| compound | method | Hf–Cl bond distance (reacting bond, first reactant) [Å] | Mayer bond order of the reacting Hf-Cl bond in the first reactant | Hirshfeld partial charge on the Hf atom of the first reactant [e] | length of the reacting B–Br bond in the second reactant [Å] | B–Br Mayer bond order in the second reactant (reacting bond) | Hirshfeld atomic charge q(B) in the second reactant [e] |
|---|---|---|---|---|---|---|---|
| the gas-phase ligand exchange HfCl4 + BBr3 → HfBrCl3 + BBr2Cl | ωB97X-D3(BJ) | 2.31 | 1.17 | 0.66 | 1.89 | 1.38 | 0.09 |